Simulation summary

With ωB97X-D3(BJ), we obtain for gaseous Pd(PF3)⁺ (doublet, cation of: (trifluorophosphine)palladium) a net atomic charge of palladium in the Hirshfeld scheme of 0.70 e, a Hirshfeld charge q(PF₃) of 0.30 e, a Hirshfeld spin population ρ_spin(Pd) of 0.85 and a Hirshfeld spin population on the trifluorophosphine ligand of 0.15. Calculations on a Ga atom (with a share of the trapped electrons; neighbours O at 1.82, 1.91 and 1.92 Å; nearest metal In at 2.69 Å; 1.37 Å from the defect) at an O vacancy (charge 0; the missing O was bonded to 1 In, 1 Ga and 1 Zn; nearest metals Ga at 1.4 Å, Zn at 2.0 Å, In at 2.0 Å, In at 3.3 Å and Zn at 3.4 Å) in a-In–Ga–Zn–O with cation ratio In:Ga:Zn = 2:3:1 with HSE06 ΔSCF on r²SCAN geometries (remark: not checked against measurements; a learned potential made the glass) yield a Ga 2p core-level shift (CLS) from the mean Ga binding energy in the pristine film of -0.21 eV. Calculations on the etch step (*O)3Si(OH) + HF(g) → (*O)3SiF + H2O(g) (HF replacing OH) on amorphous SiO2 with 1.4 free OH per nm² (at the Si that starts bonded to O at 1.62, O at 1.63, O at 1.65 and O at 1.66 Å, whose 1.62 Å bond breaks, 1.45 nm² cell) with HSE06-D3(BJ)//r²SCAN+rVV10 (remark: one patch of a glass that a learned potential made; one site of one small amorphous model; the surface is metastable, as it has a lower form) yield an E_LUMO − E_vac of the slab (after the step, any gaseous product desorbed) of -2.09 eV. With HSE06 on r²SCAN geometries, we obtain for a Zn atom (bonded to 4 O; 3.76 Å from the defect) at an O vacancy holding two H (charge +2; as one H on metal and a hydroxyl; the missing O was bonded to 3 In and 1 Ga; nearest metals In at 2.1 Å, In at 2.2 Å, Ga at 2.3 Å, In at 2.4 Å and Ga at 3.4 Å) in non-crystalline InGaZnO4 (remark: such values missed their lab check; a learned potential made the glass) a ⁶⁷Zn quadrupole coupling constant (C_Q) of 23.2 MHz. With scalar-relativistic Hartree-Fock, we obtain for a two-atom system of uncharged O and Cd in free space (zero of energy at infinitely separated atoms, lowest electronic state obtained) (remark: not checked against measurements) an interatomic potential energy U(r) at r = 0.5 Å of 781.7 eV, an interatomic potential energy U(r) at r = 0.6 Å of 429.7 eV, an interatomic potential energy U(r) at r = 0.7 Å of 247.8 eV, an interatomic potential energy U(r) at r = 0.8 Å of 149.4 eV, an interatomic potential energy U(r) at r = 0.9 Å of 92.71 eV and an interatomic potential energy U(r) at r = 1 Å of 58.32 eV. With harmonic transition-state theory on optB88-vdW//rev-vdW-DF2, we obtain for the reaction (Cp)* → cyclo[CCHCHCHCH]* + H* on Rh(111) precovered with 9.9 O per nm² (1.01 nm² cell) (remark: the same calculation in rev-vdW-DF2 missed its lab check on clean surfaces' barriers; the layer rearranges into a higher form than its reference, and a lower one may exist; the search may have missed a lower arrangement of the layer) a decadic logarithm of the forward rate coefficient in s⁻¹ at 200 °C of -1.6, a decadic logarithm of the forward rate coefficient in s⁻¹ at 300 °C of 1.1, a decadic logarithm of the forward rate coefficient in s⁻¹ at 400 °C of 3.0 and a 300 °C reverse rate constant per site at unit coverages, log10(k/s⁻¹) of 11.2. Calculations on cleavage of free BH3(AsH3)⁺ into BH2(AsH3) and H with the charge retained on the H fragment with ωB97M-V//ωB97X-D3(BJ) (remark: not checked against measurements) yield a ΔE_diss(0 K) of 8.02 eV. Calculations on Dy/Ta co-substituted anatase TiO2 with 1 Dy and 1 Ta on the Ti sublattice per 8 f.u. (most stable of the configurations considered, cell and ions relaxed without stress, Cm (No. 8), a ≤ b along the ideal anatase axes) with DFT-LDA (remark: not checked against measurements; functionals disagree on whether it's polar; includes local shifts around the defects) yield a mean Ti polar displacement ⟨ua⟩ of 0.014 angstrom, a mean polar off-centring of titanium along the b axis of 0.000 angstrom and a polar displacement parallel to c averaged over titanium sites of 0.058 angstrom. With HSE, we obtain for Ba on C's site in 4H-SiC (P63mc) (on the 2b site with 4 Si neighbours at a mean 1.88 Å) (remark: the host's gap may be too narrow) a (3+/2+) defect level above the top of the valence band of 1.03 eV, a (3+/2+) defect level below the bottom of the conduction band of 2.11 eV, a (0/-) defect level above the top of the valence band of 2.33 eV, a (0/-) defect level below the bottom of the conduction band of 0.81 eV, a (-/2-) defect level above the top of the valence band of 2.61 eV and a (-/2-) defect level below the bottom of the conduction band of 0.53 eV. With PBEsol + Boltzmann transport with a constant mean free path, we obtain for α-molybdenum digermanide (r²SCAN meta-GGA geometry, axes labelled c, a, b from longest to shortest) (remark: the same calculation in r2SCAN missed its lab check) an apparent charge-carrier density from the modulus of the mean Hall constant at 295 K of 0.946 ×10²² cm⁻³ and a carrier Hall mobility normalised to a mean free path of 1 nm at 295 K of 0.859 cm2/V·s. With DFT-LDA, we obtain for t-Hf0.5Zr0.5O2:Al (P42/nmc) with 6.25% Al on the cation sublattice and 1.56% charge-compensating V_O on the O sublattice (in-plane cell vectors of the polar phase's (111) plane scaled by +3% biaxial strain, own orientation of lowest energy, one special quasi-random Hf15Zr15Al2O63 cell) (remark: the same calculation in r2SCAN+rVV10 missed its lab check; the tetragonal cell is distorted, and is tetragonal only on average) an excess energy over the monoclinic thin film of 13.8 meV per formula unit. With PW6B95-D3(BJ)//ωB97X-D3(BJ), we obtain for the insertion reaction MoO2Br2 + SiH2 → MoO2(SiH2Br)Br in the gas phase (remark: the same calculation in ωB97M-V missed its lab check on transition metals' reaction enthalpies; a species has a lower, rearranged form) a ΔrH(298 K) of -202.5 kJ/mol. With ωB97M(2)//PBE0-D3(BJ), we obtain for the gas-phase reaction Nb(NtBu)(NEt2)3 + NH3 → Nb(NtBu)(NH2)(NEt2)2 + HNEt2 (remark: not checked against measurements; the barrier from the reactants' complex may be much higher) an enthalpy of activation at 298 K (one step, relative to separated reactants) of 31.5 kJ/mol. With r²SCAN+rVV10, we obtain for one H2 molecule in glassy Si4O5N2 (at the bottleneck of one simulation cell, within a ring of 7 Si, 3 N and 4 O, centered 2.22 Å from the nearest atom of the unperturbed glass, shortest contact H···O 2.25 Å) (remark: not checked against measurements; a learned potential made the glass) a permeation energy barrier ΔE_perm (top of the easiest pathway through the glass, with the free gas as zero) of 0.24 eV, an overall diffusion barrier along the optimal minimum-energy path (MEP) through the glass, referenced to the lowest-energy site of 0.36 eV and a zero-point contribution to the permeation barrier of 0.12 eV. Calculations on the step along [010] on the Al-ended (100) surface of RuAl (Pm-3m) (unreconstructed, one layer high, from the vicinal (401) surface with terraces 11.9 Å wide, lowest-energy edge termination in PBEsol at midway chemical potentials, whose least coordinated atom is Al with 6 neighbours, with 0.5 more Al atoms per period than the crystal and its terraces would have) with r²SCAN+rVV10 on rescaled PBEsol geometries (remark: this method missed its lab check) yield a step formation energy per period at chemical potentials midway between the elemental limits of 1045 meV, a ledge energy per unit length at the centre of the chemical potential window set by the pure elements of 350.5 meV/Å, a step energy per repeat unit under Ru-rich conditions (Δμ_Ru = 0 relative to elemental Ru) of 1395 meV and a step energy per repeat unit under Al-rich conditions (Δμ_Al = 0 relative to elemental Al) of 694 meV. With r²SCAN on r²SCAN+rVV10 geometries, we obtain for the reaction Si-C + HCl → Si-Cl + H-C of one molecule with one Si-C bond in organosilicate glass (SiCOH) with CH2 as a quarter of its bridges (modelled as Si32C16O48H32) (at one 1.87 Å bond picked for a low transition state, with the attacked Si bonded to 2 O and 2 C, and the leaving C to 2 H and 2 Si at angles of 108°, 108° and 120° to the bond) (remark: the same calculation in r2SCAN+rVV10 missed its lab check on reaction energies; the glass is a bond-switching model) a reaction energy ΔE referenced to the isolated molecule and the bare glass, negative if favorable of 0.24 eV.